{"compound": "ordered CdSnAs1.5P0.5", "space_group": "C2", "method": "DFT (PBEsol)", "ΔH_mix relative to CdSnP2 (I-42d) and CdSnAs2 (I-42d) [meV atom⁻¹]": 1.963}